DFT results

ordered Si0.5Ge0.5O2 [I-4]
functional: HSE06
remark: doubtful: it includes the strain energy of another functional's geometry
alloy formation enthalpy from the I-42d parent compounds SiO2 and GeO2: 9.624 meV per atom